Computed values

[r2SCAN+rVV10] SiO₂ (amorphous, surface OH: 4.1 nm⁻²), band of the C-C stretch of CH3 bonded to C (mixed with the rock of CH3 bonded to C; the higher in wavenumber of 2 such; 2 modes per cell) at the reacting site after the step O-H* + O-Hf(NEtMe)3* → (O)2Hf(NEtMe)2* + HNEtMe (earlier: Hf(NEtMe)4 binds at O-H and loses NEtMe as HNEtMe), cell area 1.5 nm² (remark: not checked against measurements; one small patch, and a learned potential made the glass; the product may have lower forms): surface-normal component of the infrared intensity per cell = 4.9 km/mol
[r2SCAN+rVV10] β-Si₃N₄(0001) with 6.0 NH₂/nm² and 6.0 NH/nm², band of the bend of CH bonded to two C and Hf (mixed with the C-C stretch of CH bonded to two C and Hf; C-C stretch of CH3 bonded to C; the highest in wavenumber of 5 such; one mode per cell) at the reacting site after the step N-H* + Hf(MeCp)2Me(OMe) → N-Hf(MeCp)2(OMe)* + CH4, cell area 1.5 nm² (remark: not checked against measurements; the product may have lower forms): surface-normal component of the infrared intensity per cell = 0.5 km/mol
[PBEsol] clean Si(100)-p(2×2) with buckled dimers, band of the rock of CH3 bonded to N (the 2nd highest in wavenumber of 3 such; one mode per cell) at the reacting site after the step SiMe3(NMe2) → SiMe3* + NMe2*, cell area 1.2 nm² (remark: not checked against measurements; the product may have lower forms): surface-normal component of the infrared intensity per cell = 2.7 km/mol
[rev-vdW-DF2] InGaZnO₄ (amorphous, surface OH: 6.9 nm⁻²), band of the O-H stretch of weakly hydrogen-bonded OH bonded to Ga (one mode per cell) at the reacting site before the step O-H* + AlMe3 → O-AlMe2* + CH4, cell area 1.2 nm² (remark: not checked against measurements; one small patch, and a learned potential made the glass): surface-normal component of the infrared intensity per cell = 5.8 km/mol
[r2SCAN+rVV10] clean (0001) surface of ruthenium, band of the wag of H bonded to Ru and Si (mixed with the symmetric Ru-Si stretch of SiH bonded to three Ru; the lower in wavenumber of 2 such; one mode per cell) at the reacting site before the step Cl* + SiH3* → SiH3Cl (earlier: SiH3Cl dissociates at its bond to Cl), cell area 1.0 nm² (remark: not checked against measurements): surface-normal component of the infrared intensity per cell = 1.0 km/mol